ScCo2C2 (I4/mmm)
functional: r²SCAN
V/N: 9.1 Å³/atom

Li3TaO4 (lithium orthotantalate) (Pmn21)
functional: G0W0 with the Bethe-Salpeter equation (from r2SCAN)
lowest zero-momentum exciton energy E_X (G0W0/BSE): 6.87 eV
calculated E_b of the optical-gap exciton: 1.36 eV

RbLiO (Pnma)
functional: PBE
ΔE_f: -1.37 eV per atom

HfCr6Be6 (Immm)
functional: r²SCAN
calculated electronic band gap: 0.00 eV